Formula & Symmetry & Case & Theory & Remark & Configurational energy relative to the ordered C2/m structure containing 44% unlike pairs [meV/atom] \\
\hline
TaNb2C3 & C2/m & C2/m order with 50% unlike pairs & SevenNet-0 (machine-learned potential) & - & 0.423 \\
Hf3CN2 & C2/m & C2/m configuration, 39% heteroatomic pairs & AM05 & doubtful: it includes the strain energy of another functional's geometry & 5.822 \\
Ni2BaGeAs & Cm & - & LAK & doubtful: it includes the strain energy of another functional's geometry & -2.169 \\
intermetallic TaW2Mo & C2/m & C2/m configuration, 67% heteroatomic pairs & DFT (LDA) & doubtful: it includes the strain energy of another functional's geometry & -8.287 \\